First-principles data

compound, case, method, remark, result
Mg substituting for one Si atom at a depth of 4.5 Å in Mo/Si-terminated tetragonal MoSi2(110), -, BEEF-vdW on rescaled rev-vdW-DF2 geometries, the same calculation in rev-vdW-DF2 missed its lab check on pure metals, substitutional energy of Mg at the Si site (μ_Mg and μ_Si from the pure solids) 1.53 eV
S_Si defect 2.8 Å beneath the Si/Ti-terminated (131) surface of C54 TiSi2, indexed with a < b < c, BEEF-vdW on rescaled rev-vdW-DF2 geometries, the same calculation in rev-vdW-DF2 missed its lab check on pure metals, "substitution energy of S for Si (S referenced to gas-phase H2S minus H2, Si to solid Si) 0.02 eV; energy of segregation from the corresponding site 4.6 Å deep to this site (negative if favorable) 0.05 eV"
Ag in place of one Si atom 5.0 Å below the Si/Ti-terminated TiSi(210) surface, axes b < c < a, BEEF-vdW on rescaled rev-vdW-DF2 geometries, the same calculation in rev-vdW-DF2 missed its lab check on pure metals, substitutional energy of Ag at the Si site (μ_Ag and μ_Si from the pure solids) 2.73 eV
substitutional Ti atom in the top layer of Ru(10-11), -, BEEF-vdW on rescaled rev-vdW-DF2 geometries, the same calculation in rev-vdW-DF2 missed its lab check on pure metals, substitutional energy of Ti at the Ru site (μ_Ti and μ_Ru from the pure solids) -1.36 eV; energy of segregation from the corresponding site 4.4 Å deep to this site (negative if favorable) -0.27 eV
"one Zr atom replacing an Ni atom in the topmost plane of the spin-polarized, ferromagnetic Ni(100) surface", -, BEEF-vdW on rescaled rev-vdW-DF2 geometries, the same calculation in rev-vdW-DF2 missed its lab check on pure metals, "formation energy of substitutional Zr on the Ni site, referenced to solid Zr and ferromagnetic solid Ni -1.67 eV; energy of segregation from the corresponding site 5.2 Å deep to this site (negative if favorable) -0.74 eV"
single Pt_N substitution 2.1 Å below the (100) surface of TiN, -, rev-vdW-DF2, this method missed its lab check on pure metals, "E_f(Pt_N) with μ_Pt from bulk Pt and μ_N = E(NH3, g) − 3/2 E(H2) 6.15 eV; energy of segregation from the corresponding site 4.3 Å deep to this site (negative if favorable) -0.34 eV"
Rh_Si defect 3.5 Å beneath the Ni-terminated (100) surface of δ-Ni2Si, axis convention b < a < c, BEEF-vdW on rescaled rev-vdW-DF2 geometries, the same calculation in rev-vdW-DF2 missed its lab check on pure metals; the clean slab may be magnetic, substitutional energy of Rh at the Si site (μ_Rh and μ_Si from the pure solids) 2.43 eV
substitutional Zr atom in the top layer of Cu(111), -, r2SCAN+rVV10 on rescaled rev-vdW-DF2 geometries, the same calculation in rev-vdW-DF2 missed its lab check on pure metals, substitutional energy of Zr at the Cu site (μ_Zr and μ_Cu from the pure solids) 0.20 eV; energy of segregation from the corresponding site 4.1 Å deep to this site (negative if favorable) -0.51 eV
substitutional Ag at a top-layer Ru site of Al/Ru-terminated RuAl(110), -, rev-vdW-DF2, this method missed its lab check on pure metals, substitutional energy of Ag at the Ru site (μ_Ag and μ_Ru from the pure solids) -0.48 eV; energy of segregation from the corresponding site 4.2 Å deep to this site (negative if favorable) -1.10 eV
single Zr-for-Co substitution 4.3 Å under the mixed Co–Si termination of CoSi(100), -, r2SCAN+rVV10 on rescaled rev-vdW-DF2 geometries, the same calculation in rev-vdW-DF2 missed its lab check on pure metals; the slab may have a lower magnetic state; the clean slab may be magnetic, "formation energy of substitutional Zr on the Co site, referenced to solid Zr and ferromagnetic solid Co 3.25 eV"
Sn in place of one Si atom in the top plane of the Si-terminated ZrSi2(021) surface, axes c < a < b, r2SCAN+rVV10 on rescaled rev-vdW-DF2 geometries, the same calculation in rev-vdW-DF2 missed its lab check on pure metals, "impurity formation energy E_form for Sn in place of Si, relative to the elemental solids α-Sn and Si -0.20 eV; energy of segregation from the corresponding site 5.6 Å deep to this site (negative if favorable) -1.54 eV"